DFT results

formula  case  functional  remark  log10 of the uptake rate on Mo(110) over that on Ta2O5 (250 °C)  log10 of the uptake rate on Mo(110) over that on Ta2O5 (400 °C)  log10 of the uptake rate on Mo(110) over that on Ta2O5 (550 °C)
pristine Mo(110) compared to a-Ta2O5 with a surface OH density of 4.7 per nm²  initial uptake of MoF6 with no inhibitor, under 10 Pa of precursor  transition-state theory on optB88-vdW//r²SCAN+rVV10 (no better than guessing on published processes)  r2SCAN+rVV10 missed its lab check on sticking probabilities; first steps on ideal surfaces, not a film's selectivity; one patch of a glass that a learned potential made; the slab has a lower form; this approach missed its lab check on selectivity; uptake on Mo(110) may be too high  0.0  0.3  0.9